First-principles data

| formula | system | method | result |
|---|---|---|---|
| Mn(MeCp)(CO)3 adsorbed on hydroxylated α-Al2O3(0001), with 15.3 bridging OH per nm² | not dissociated, surface concentration 0.73E14 cm-2 | r2SCAN+rVV10 | shortest hydrogen bond (O-H···O, from the surface's H to the acceptor) 2.01 Å; largest change in Mn-C bond length on adsorption 0.015 Å |
| trimethyl(pyrrolidino)silane adsorbed on α-cristobalite SiO2(101) with 4.9 single silanols per nm² | not dissociated, surface concentration 0.61E14 cm-2 | r2SCAN+rVV10 | shortest hydrogen bond (O-H···N, from the surface's H to the acceptor) 1.52 Å; largest change in Si-N bond length on adsorption 0.047 Å; largest change in C-N bond length on adsorption 0.025 Å; largest change in Si-C bond length on adsorption -0.011 Å |